Simulation summary

compound  space group  method  calculated bandgap energy [eV]
monoclinic Be2 Mg1 Se3  No. 5  HSE06  3.66
trigonal AmCmO3  No. 156  HSE06  2.91
rhombohedral I3 Ir1 Te6  No. 167  HSE06  1.31
RuInGa2  P42/mnm  HSE06  0.00
monoclinic Ag1 I3 Zn1  No. 8  r²SCAN+rVV10  2.39
trigonal La1 Li1 S2  No. 156  HSE06  3.78
rhombohedral Cl3 Eu1 Tl1  No. 167  r²SCAN+rVV10  0.41
RbScSiO4  P31c  DD-r²SCANH with spin-orbit coupling  7.97